Computed values

| Compound | Case | Functional | Remark | Result |
|---|---|---|---|---|
| H/Si(110) at a coverage of one H on every top-layer Si atom | etch step (*Si)(*SiH)SiH2 + H(g) → (*Si)SiH3 + *SiH• (H• breaking the Si-Si chain bond; once the site has reacted with 1 H2), cell area 1.25 nm² | HSE06-D3(BJ)//r²SCAN+rVV10 | its k-points omit Γ, so the gap may be too wide | computed gap of the thin slab with its surface states (before the step) 2.51 eV; highest occupied level of the slab (before the step, relative to vacuum) -5.56 eV; lowest unoccupied level of the slab (before the step, relative to vacuum) -3.05 eV |
| amorphous Si2N2O terminated with 1.7 NH2, 3.4 OH and 3.4 NH groups per nm² | etch step (*NH)2(*O)SiF + HF(g) + HF(g) → (*NH)(*O)SiF2 + *NH2 + HF(g) (HF breaking the Si-N back bond, with a second HF as the proton's relay), starting coordination of the Si site: 1 F at 1.59 Å + 1 O at 1.64 Å + 2 N at 1.69, 1.71 Å, scissile bond 1.71 Å, A_cell = 1.18 nm² | r²SCAN+rVV10 | one patch of a glass that a learned potential made; one site of one small amorphous model; the saddle covers only a later part of the step; the saddle covers only part of the step; the surface is metastable, as it has a lower form | computed gap of the thin slab with its surface states (at the transition state) 4.41 eV |
| hydroxylated monoclinic ZrO2(-111), with 2.3 terminal OH, 2.3 bridging OH and 2.3 H2O per nm² | etch step *Zr + *OH + HBr(g) → *Zr-Br + H2O(g) (HBr turning OH into H2O), 1.33 nm² cell | HSE06-D3(BJ)//r²SCAN+rVV10 | - | computed gap of the thin slab with its surface states (before the step) 5.58 eV; highest occupied level of the slab (before the step, relative to vacuum) -7.37 eV; lowest unoccupied level of the slab (before the step, relative to vacuum) -1.79 eV; computed gap of the thin slab with its surface states (after the step, with any gaseous product gone) 5.05 eV; highest occupied level of the slab (after the step, with any gaseous product gone, relative to vacuum) -7.14 eV; lowest unoccupied level of the slab (after the step, with any gaseous product gone, relative to vacuum) -2.10 eV |
| Cl/α-cristobalite SiO2(101) at a coverage of 4.9 nm⁻² | etch step (*O)3SiCl + HF(g) + NH3(g) → (*O)3SiF + HCl(g) + NH3(g) (HF replacing Cl, with NH3 as the proton's relay), cell area 1.63 nm² | r²SCAN+rVV10 | - | computed gap of the thin slab with its surface states (before the step) 6.80 eV; computed gap of the thin slab with its surface states (after the step, with any gaseous product gone) 6.79 eV |
| amorphous-phase InGaZnO4 with a clean, unfunctionalized surface | etch step CH2F2(g) → CH2F (on 1 O) + F (on 2 Zn) (CH2F2 breaking its C-F bond), cell area 1.16 nm² | r²SCAN+rVV10 | one patch of a glass that a learned potential made | computed gap of the thin slab with its surface states (before the step) 1.92 eV; computed gap of the thin slab with its surface states (at the transition state) 1.94 eV; computed gap of the thin slab with its surface states (with the products adsorbed) 1.84 eV |
| amorphous Si3N4 slab bearing 4.3 NH2 and 4.3 NH per square nanometer of surface | etch step (*N)2(*NH)SiF + H2O(g) → (*N)(*NH)SiF(OH) + *NH (H2O breaking the Si-N back bond (to *N)), at the Si atom initially bonded to one F (1.61 Å) and three N (1.70, 1.78, 1.82 Å), 1.82 Å bond cleaved, 1.16 nm² surface cell | r²SCAN+rVV10 | its edge-sharing tetrahedra may be unusually reactive; one patch of a glass that a learned potential made; one site of one small amorphous model; the surface is metastable, as it has a lower form | computed gap of the thin slab with its surface states (with the products adsorbed) 4.01 eV |
| bare (0001) surface of α-Al2O3 | etch step PF3(g) → F (on 1 Al) + PF2 (on 1 Al and 1 O) (PF3 breaking its P-F bond), cell area 1.37 nm² | HSE06-D3(BJ)//r²SCAN+rVV10 | - | computed gap of the thin slab with its surface states (before the step) 6.16 eV; highest occupied level of the slab (before the step, relative to vacuum) -7.43 eV; lowest unoccupied level of the slab (before the step, relative to vacuum) -1.28 eV; computed gap of the thin slab with its surface states (at the transition state) 5.11 eV; computed gap of the thin slab with its surface states (with the products adsorbed) 6.18 eV |
| clean Si(001)-2×1, calculated in a cell of four dimers | neutral Ge atom on Si's site, cell area 1.18 nm² | HSE06-D3(BJ)//r²SCAN+rVV10 | its k-points omit Γ, so the gap may be too wide | computed gap of the thin slab with its surface states (with Ge in the sixth atomic layer) 0.80 eV; highest occupied level of the slab (with Ge in the sixth atomic layer, relative to vacuum) -5.48 eV; lowest unoccupied level of the slab (with Ge in the sixth atomic layer, relative to vacuum) -4.68 eV; computed gap of the thin slab with its surface states (with Ge in the ninth atomic layer) 0.80 eV; highest occupied level of the slab (with Ge in the ninth atomic layer, relative to vacuum) -5.48 eV; lowest unoccupied level of the slab (with Ge in the ninth atomic layer, relative to vacuum) -4.68 eV |